First-principles data

At the r2SCAN level, Ba2ZnO2ClBr (I4mm) shows a m$_h$* (harmonic average over directions) of 0.764 m_e. According to r2SCAN, Li4AgAu3O4 (C2/m) has a m$_h$* (harmonic average over directions) of 0.441 m_e, a Voigt–Reuss–Hill shear modulus of 21.34 GPa, an isotropic Young's modulus in the Voigt–Reuss–Hill (VRH) scheme of 58.43 GPa, a Poisson's ratio (Hill) of 0.369 and a speed of sound (longitudinal, polycrystalline) of 3.427 km/s. According to r2SCAN, Cd$_3$Mg$_3$S$_2$Se$_4$ (#164) has a m$_h$* (harmonic average over directions) of 0.568 m_e, a Voigt–Reuss–Hill shear modulus of 40.86 GPa, an isotropic Young's modulus in the Voigt–Reuss–Hill (VRH) scheme of 103.0 GPa, an elastic stiffness c11 of 126.7 GPa and an elastic stiffness c12 of 43.71 GPa. At the PBEsol level, Al$_2$Ga$_2$Se$_5$Te (#1) shows a m$_h$* (harmonic average over directions) of 0.521 m_e, a Voigt–Reuss–Hill shear modulus of 19.05 GPa, an isotropic Young's modulus in the Voigt–Reuss–Hill (VRH) scheme of 46.99 GPa, a max. Γ phonon freq. (computed cell) of 399.2 cm-1, an excess enthalpy over a mechanical mixture of Cc GaAlSe$_3$ and Cc GaAlTe$_3$ of 1.999 meV per atom and a Poisson's ratio (Hill) of 0.233. At the PBEsol+D4 level, Al$_4$CdMgO$_8$ (#216) (remark: doubtful) shows a m$_h$* (harmonic average over directions) of 1.076 m_e. At the LDA level, GeHg$_2$P$_4$Si (#82) shows a m$_h$* (harmonic average over directions) of 0.152 m_e. According to LDA, K4AuCl3 (Pm-3m) (remark: doubtful) has a m$_h$* (harmonic average over directions) of 5.187 m_e. According to LDA, aluminium niobate (#216) (remark: doubtful) has a m$_h$* (harmonic average over directions) of 2.254 m_e.